When Mg on Si's site next to Si on N's site in β-Si3N4 (space group P63/m) (charge 0, spin 1/2, on the N site with 3 Si at a mean 1.73 Å, about Cs symmetry) is calculated with PBEsol on HSE06 geometries, the net spin on all the Mg atoms is 0.13 electrons, the net spin on all the N atoms is 0.30 electrons and the net spin on all the Si atoms is 0.57 electrons.
When a platinum-on-magnesium substitution (Pt_Mg) in magnesium oxide (charge +1, spin 1/2, about D4h symmetry) is calculated with r²SCAN on HSE06 geometries, the net spin on all the Mg atoms is 0.01 electrons, the net spin on all the O atoms is 0.39 electrons and the net spin on all the Pt atoms is 0.60 electrons.
We ran DD-PBE0 on HSE06 geometries on the vacancy–magnesium complex (V_O–Mg_Zr) in monoclinic zirconium dioxide (q = +1, S = 1/2, 3-fold coordinated O site with a mean Zr–O distance of 2.09 Å, approximate C1 symmetry) (remark: this charge is never the stable one) and found that its net spin on all the Mg atoms is 0.00 electrons, its net spin on all the O atoms is 1.03 electrons and its net spin on all the Zr atoms is -0.02 electrons.